1. NiAs-type scandium monotelluride (P6₃/mmc): PBEsol smallest principal value of the phonon-limited resistivity tensor at 300 K 34.37 μΩ·cm, resistivity anisotropy ρ_max/ρ_min 1.58, electron-phonon resistivity at 77 K in the Ziman approximation 7.85 μΩ·cm, phonon-limited temperature coefficient of resistivity α (300 K) 0.357 % per K, τ_Drude(300 K) 10.3 fs, Drude plasma frequency ωp from PBEsol 3.23 eV